Benchmark for Co2TiSb (Fm-3m)

### Net moment
| source | value | notes |
|---|---|---|
| r2SCAN meta-GGA | 0.75 μB/atom | calculated |
| expt. | 0.405 μB | saturation moment per atom, low temperature compared to Tc, SQUID magnetometry |